DFT results

When ordered Mg₀.₇₅Zn₀.₂₅O (C2/m) is calculated with HSE06@PBE, the calculated band gap E_g is 4.87 eV.